Task: estimate the r²SCAN+rVV10 result for PbCa2SrS4 (No. 74).
Answer: electron density of states mass 0.63 m_e, effective density of conduction states at 300 K 1.3e+19 per cm³, distance to the next conduction band 0.01 eV, hole mass 0.90 m_e, hole density of states mass 2.2 m_e and effective density of valence states at 300 K 8.1e+19 per cm³

Q: What does r2SCAN meta-GGA give for GaPO3S (No. 1)?
A: The electron density of states mass is 0.51 m_e, the effective density of conduction states at 300 K is 9.1e+18 per cm³, the distance to the next conduction band is 2.04 eV, the hole mass is 4.7 m_e, the hole density of states mass is 5.7 m_e and the effective density of valence states at 300 K is 3.4e+20 per cm³.

Task: estimate the r²SCAN+rVV10 result for PaLa2Rb2S6 (No. 12).
Answer: electron density of states mass 3.7 m_e, effective density of conduction states at 300 K 1.8e+20 per cm³, distance to the next conduction band of its spin 0.00 eV, distance to the conduction bottom of the other spin 0.08 eV, hole density of states mass 10 m_e and effective density of valence states at 300 K 8.2e+20 per cm³

Task: estimate the r²SCAN+rVV10 result for Sc2CBr2 (No. 166).
Answer: electron density of states mass 2.6 m_e, effective density of conduction states at 300 K 1e+20 per cm³, distance to the next conduction band 2.82 eV, hole mass 1.1 m_e, hole density of states mass 2.4 m_e and effective density of valence states at 300 K 9.4e+19 per cm³

Q: What does r2SCAN meta-GGA give for Gd2Mn3Sb4S12 (P-1)?
A: The electron density of states mass is 0.91 m_e, the effective density of conduction states at 300 K is 2.2e+19 per cm³, the distance to the next conduction band of its spin is 0.07 eV, the hole mass is 2.2 m_e, the hole density of states mass is 2.5 m_e and the effective density of valence states at 300 K is 9.9e+19 per cm³.

Q: What does r²SCAN+rVV10 give for ZnCa2Sb2 (No. 14)?
A: The electron density of states mass is 0.95 m_e, the effective density of conduction states at 300 K is 2.3e+19 per cm³, the distance to the next conduction band is 0.00 eV, the hole mass is 0.36 m_e, the hole density of states mass is 0.54 m_e and the effective density of valence states at 300 K is 9.8e+18 per cm³.

Task: estimate the r²SCAN+rVV10 result for P4S3 (No. 62).
Answer: electron density of states mass 2.3 m_e, effective density of conduction states at 300 K 8.5e+19 per cm³, distance to the next conduction band 0.00 eV, hole mass 3.5 m_e, hole density of states mass 10 m_e and effective density of valence states at 300 K 8.3e+20 per cm³

Q: What does r2SCAN meta-GGA give for VFeTlS3 (No. 11)?
A: The electron density of states mass is 6.0 m_e, the effective density of conduction states at 300 K is 3.7e+20 per cm³, the distance to the next conduction band of its spin is 0.00 eV, the hole mass is 2.8 m_e, the hole density of states mass is 4.7 m_e and the effective density of valence states at 300 K is 2.6e+20 per cm³.

Q: What does r²SCAN+U give for GaCoTeO6 (No. 102)?
A: The electron density of states mass is 1.1 m_e, the effective density of conduction states at 300 K is 2.9e+19 per cm³, the distance to the next conduction band is 0.07 eV, the hole mass is 4.2 m_e, the hole density of states mass is 5.9 m_e and the effective density of valence states at 300 K is 3.6e+20 per cm³.

Task: estimate the r²SCAN+rVV10 result for Cu3K2RbSb2 (No. 166).
Answer: electron density of states mass 0.53 m_e, effective density of conduction states at 300 K 9.8e+18 per cm³, distance to the next conduction band 0.65 eV, hole mass 0.85 m_e, hole density of states mass 4.7 m_e and effective density of valence states at 300 K 2.5e+20 per cm³

Task: estimate the r2SCAN meta-GGA result for InLaO3 (No. 11).
Answer: electron density of states mass 0.48 m_e, effective density of conduction states at 300 K 8.3e+18 per cm³, distance to the next conduction band 1.99 eV, hole mass 2.4 m_e, hole density of states mass 6.2 m_e and effective density of valence states at 300 K 3.9e+20 per cm³

Q: What does r²SCAN+rVV10 give for C18H26Cl2N2 (No. 2)?
A: The electron density of states mass is 6.8 m_e, the effective density of conduction states at 300 K is 4.5e+20 per cm³, the distance to the next conduction band is 0.69 eV, the hole mass is 4.7 m_e, the hole density of states mass is 8.6 m_e and the effective density of valence states at 300 K is 6.4e+20 per cm³.

Q: What does r2SCAN meta-GGA give for Mo3ScK3O12 (No. 29)?
A: The electron density of states mass is 5.7 m_e, the effective density of conduction states at 300 K is 3.4e+20 per cm³, the distance to the next conduction band is 0.00 eV, the hole mass is 20 m_e, the hole density of states mass is 14 m_e and the effective density of valence states at 300 K is 1.3e+21 per cm³.

When Cu2S (P21/c) is measured, the hole mass is 1.82 m_e (2.2e+19 carriers per cm³, 300 K, undoped).
Task: estimate the r2SCAN meta-GGA result for Cu2S (No. 62).
Answer: electron density of states mass 0.30 m_e, effective density of conduction states at 300 K 4.1e+18 per cm³, distance to the next conduction band 1.14 eV, hole mass 1.1 m_e, hole density of states mass 2.1 m_e and effective density of valence states at 300 K 7.5e+19 per cm³

Task: estimate the r²SCAN+rVV10 result for C20H17NO8S2 (P1).
Answer: electron density of states mass 15 m_e, effective density of conduction states at 300 K 1.5e+21 per cm³, distance to the next conduction band 1.26 eV, hole mass 6.7 m_e, hole density of states mass 7.6 m_e and effective density of valence states at 300 K 5.3e+20 per cm³

Q: What does r²SCAN+U give for BaFe(BO3)2 (P-1)?
A: The electron density of states mass is 5.3 m_e, the effective density of conduction states at 300 K is 3.1e+20 per cm³, the distance to the next conduction band of its spin is 1.83 eV, the hole mass is 4.9 m_e, the hole density of states mass is 7.7 m_e and the effective density of valence states at 300 K is 5.4e+20 per cm³.